Simulation summary

[HSE] orthorhombic CaGa2O4 (Pna2_1), (100) surface, terminated by 3 O, with CaO beneath, from the bulk band edges: E_vac − E_CBM = 2.61 eV
[r²SCAN+rVV10] monoclinic KB5O7(OH)2·H2O (P2_1/c), (110) surface, H-terminated, with BO beneath: H surface-atom displacement along the outward normal, referenced to the slab center = 0.05 Å
[r²SCAN with HSE06 band edges] triclinic CaBi6V4O20 (P-1), promethium at the calcium position (Pm_Ca) (remark: further charges may be stable): ZPL for capture of a valence-band hole (initial charge state 0) = 3.18 eV, structural relaxation energy after a defect of charge 0 captures a hole = 1.00 eV, avg. phonon energy (h⁺ capture at q = 0) = 74 meV, S (Huang–Rhys, lower bound) for h⁺ capture at q = 0 = 13.5, classical energy barrier for hole capture by multiphonon emission at charge 0 = 1.19 eV, vertical emission energy for radiative hole capture by the 0 state = 2.18 eV
[r²SCAN+rVV10] orthorhombic GeTaS3 (Pnma), (001) surface, terminated by S (out of TaS2), with Ge, S, TaS (out of TaS2) and TaS2 beneath: isotropic part of the surface stress tensor (positive for tension) = 0.2 N/m
[r²SCAN] tetragonal ScHfN2 (P4/mmm): V/N = 11.4 Å³/atom
[HSE] orthorhombic CsSmSiS4 (P2_12_12_1), missing silicon atom (VSi) (remark: 4f levels left out): E(0/2+) - E_VBM = 1.24 eV, E_CBM - E(0/2+) = 2.58 eV, E(2-/0) - E_VBM = 2.33 eV, E_CBM - E(2-/0) = 1.49 eV, E(4-/2-) - E_VBM = 3.38 eV, E_CBM - E(4-/2-) = 0.44 eV
[r²SCAN+rVV10] K2CdSb(SH)S3 (P-1), (011) surface, ending in K over SH and S: isotropic part of the surface stress tensor (positive for tension) = 0.0 N/m
[r²SCAN] Ca5Ag3 (I4/mcm), (110) surface, ending in half a plane of Ca2Ag2 over 2 Ca: work function = 2.79 eV